DFT results

| formula | space group | system | theory | remark | net spin moment [μ_B/atom] |
|---|---|---|---|---|---|
| UCo2Ge2 | No. 139 | biaxially strained by +1.6% in the (001) plane | PBEsol+SOC | doubtful: the cells may be in different spin or electronic states, so their differences needn't come from the stated change | 0.48 |